Computed values

- PdO2 (palladium(IV) oxide) (No. 164): r2SCAN+rVV10 modulus of rigidity (G) 54 GPa, modulus of elasticity 133 GPa
- CuBS2 (No. 122): r²SCAN modulus of rigidity (G) 69 GPa, modulus of elasticity 175 GPa